Q: What does HISS+SOC give for trigonal Cu2ThSb2 (P-3m1)?
A: The lowest ω_opt(Γ) (< 0 if imaginary) is 64.25 cm^-1.

Q: What does r2SCAN give for orthorhombic Ti3MoIr2 (Cmmm)?
A: The lowest ω_opt(Γ) (< 0 if imaginary) is 111.0 cm^-1.